CoPdSi(100) slab (P4/nmm), 10.5 Å film / r2SCAN / density of states within about 0.2 eV of the Fermi level: 0.488 states/eV per atom / spin polarisation near the Fermi level: 6.21 % / largest spin moment on one atom: 1.455 μB
TiMo2 (I4/mmm) / HSE06 / density of states within about 0.2 eV of the Fermi level: 0.655 states/eV per atom / mean Fermi velocity: 5.498 10⁵ m/s
BiTeSe4 (P-1), sheet, 1 layer / HSE06+D3(BJ) / density of states within about 0.2 eV of the Fermi level: 0.473 states/eV per atom
Co2PtPd (P4/mmm) / PBEsol / density of states within about 0.2 eV of the Fermi level: 1.157 states/eV per atom / spin polarisation near the Fermi level: -70.20 % / shear modulus (Hill average): 115.1 GPa / Young's modulus (Hill average): 296.3 GPa / elastic constant C11: 439.8 GPa / elastic constant C12: 102.4 GPa
RuNi(11-20) slab (P3m1), 7.9 Å film / HSE06 / density of states within about 0.2 eV of the Fermi level: 0.780 states/eV per atom
CaPtAl (Pbcm), (010) surface, 15.1 Å film / BEEF-vdW / density of states within about 0.2 eV of the Fermi level: 0.378 states/eV per atom
HfNb2C3 (P-3m1) / r2SCAN / density of states within about 0.2 eV of the Fermi level: 0.260 states/eV per atom
SrNbO3 (R-3c) / PBEsol / density of states within about 0.2 eV of the Fermi level: 0.264 states/eV per atom
SrMgZnGa2(100) slab (I-4m2), 8.7 Å film / PBEsol / density of states within about 0.2 eV of the Fermi level: 0.504 states/eV per atom
Mg5Rh6Bi(010) slab (Cmmm), 6.6 Å film / PBEsol / density of states within about 0.2 eV of the Fermi level: 0.683 states/eV per atom
V3Cu2 (I4/mmm), (001) surface, 13.7 Å film / HSE06 / density of states within about 0.2 eV of the Fermi level: 0.625 states/eV per atom
BaAg4As2(001) slab (P42/mnm), 10.7 Å film / HISS / density of states within about 0.2 eV of the Fermi level: 0.173 states/eV per atom
YAu4Zn3 (R-3m) / LDA / density of states within about 0.2 eV of the Fermi level: 0.386 states/eV per atom
Y3AsS2 (P-3m1) / r²SCAN+SOC / density of states within about 0.2 eV of the Fermi level: 0.363 states/eV per atom
Bi3Te4 (R-3m) / r²SCAN+D3(BJ) (remark: doubtful) / density of states within about 0.2 eV of the Fermi level: 0.455 states/eV per atom
ordered Hf0.5Ti0.5N(001) slab (I41/amd), 8.7 Å film / PBEsol / density of states within about 0.2 eV of the Fermi level: 0.449 states/eV per atom
CuAuSn (I4/mmm) / HSE06 / density of states within about 0.2 eV of the Fermi level: 0.251 states/eV per atom
CeScSb(001) slab (I4/mmm), 8.1 Å film / r2SCAN / density of states within about 0.2 eV of the Fermi level: 1.400 states/eV per atom / spin polarisation near the Fermi level: 82.87 % / largest spin moment on one atom: 1.393 μB
ScPd4Au5(001) slab (P-1), 6.1 Å film / r²SCAN+SOC / density of states within about 0.2 eV of the Fermi level: 0.315 states/eV per atom
columbium (Nb) (Fd-3m), (111) surface plane, 6.6 Å film / r²SCAN+SOC / density of states within about 0.2 eV of the Fermi level: 0.833 states/eV per atom
Cs4PtO4(010) slab (C2/m), 9.9 Å film / LDA / density of states within about 0.2 eV of the Fermi level: 1.242 states/eV per atom
Sn2Si3C2Ge3 (I-4m2), (100) surface, 3.7 Å film / PBEsol (remark: doubtful) / density of states within about 0.2 eV of the Fermi level: 0.348 states/eV per atom
PtNi2Cu5(100) slab (I4/mmm), 3.6 Å film / HSE06 / density of states within about 0.2 eV of the Fermi level: 0.225 states/eV per atom / spin polarisation near the Fermi level: -6.22 % / largest spin moment on one atom: 0.987 μB
Nb4Ru(001) slab (C2/m), 8.5 Å film / HSE06 / density of states within about 0.2 eV of the Fermi level: 0.697 states/eV per atom
ordered Sc2In0.5Al0.5(11-20) slab (P-6m2), 4.9 Å film / PBEsol / density of states within about 0.2 eV of the Fermi level: 1.877 states/eV per atom
BaPtAuBi2, film, in (100) orientation,, about 10 Å thick (on the ordered crystal's own axes) / HSE12 / density of states within about 0.2 eV of the Fermi level: 0.325 states/eV per atom
Hf2VPt (P4/mmm) / vdW-DF2 / density of states within about 0.2 eV of the Fermi level: 0.998 states/eV per atom / mean Fermi velocity: 3.597 10⁵ m/s
MgAg2Cu(110) slab (Fm-3m), 4.4 Å film / SOGGA (remark: doubtful) / density of states within about 0.2 eV of the Fermi level: 0.410 states/eV per atom
V3AsN(110) slab (Cmcm), 11.7 Å film / PBEsol (remark: doubtful: the cells may differ in a second way, such as a distortion that only some of them made, so their differences needn't come from the stated change) / density of states within about 0.2 eV of the Fermi level: 0.783 states/eV per atom
Sc5BiSe4(010) slab (Immm), 8.3 Å film / r²SCAN+SOC / density of states within about 0.2 eV of the Fermi level: 0.540 states/eV per atom
CoAgAl2(100) slab (I-4m2), 7.3 Å film / PBEsol / density of states within about 0.2 eV of the Fermi level: 0.624 states/eV per atom
HfVGa, (100) film, about 9 Å thick (on the ordered crystal's own axes), with Si for the outermost Ga / PBEsol / density of states within about 0.2 eV of the Fermi level: 1.065 states/eV per atom / spin polarisation near the Fermi level: 4.09 % / largest spin moment on one atom: 0.440 μB